First-principles data

Al4P3Sb [R3m], (11-20) surface, 6.0 Å film by PBEsol => E_vac − E_F 5.15 eV
(11-20)-oriented Ag2CeAs2 surface [No. 164], 6.5 Å film by PBE => electron affinity χ 4.08 eV
L10 NiPd by MEAM (force field) (remark: without LO-TO splitting) => maximum zone-center phonon frequency (no LO-TO splitting) 244 1/cm
TaWS2Se2 [No. 187], point defect V_Se (q = 0), 24-atom cell by vdW-DF-C09 (remark: doubtful) => electronic density of states near the Fermi level (within about 0.4 eV) 0.324 states/eV per atom
stishovite (SiO2) [P42/mnm], (110) surface, 6.0 Å film by PBE => surface energy 0.79 J/m2; vs expt.: SiO2 (phase not stated): mean surface energy 0.2577 J/m² (powder, filler surface in air, sum of dispersion and polar components, gravimetric wetting measurement)
NbSiC2 [No. 186], point defect H_i (q = 0), 32-atom cell by PBE (remark: doubtful: the average over energy may be far from the value at the Fermi level itself, and can even change the other way) => electronic density of states near the Fermi level (within about 0.4 eV) 0.390 states/eV per atom
Sr2AuC, thin (001)-oriented layer, about 10 Å thick, with As for the outermost Au by PBEsol => E_vac − E_F 2.77 eV
(010)-oriented TiMo surface [No. 65], 4.6 Å film by r2SCAN => computed band gap 0.00 eV